DFT results

α-Ti (space group #194) | PBEsol | phonon contribution to the basal-plane electrical resistivity at 300 K: 52.78 micro-ohm cm | c-axis ρe-ph at 300 K: 50.66 micro-ohm cm | total EPC strength λ: 0.652 | electron MFP at 300 K: 2.525 nm [measured: resistivity 45.4 μΩ cm (hexagonal, single crystal, in the basal plane, 298 K), resistivity 48 μΩ cm (hexagonal, single crystal, along c, 298 K), electron–phonon coupling constant 0.38 (empirical, from tunnelling, Tc and specific heat)]